Computed values

Formula; Symmetry; Case; Method; RPBE adsorption energy of H [eV]
YbAuZn; Pnma; (210) surface; RPBE; -0.04
CrFeP2; Pmc21; (110) surface; RPBE; -0.24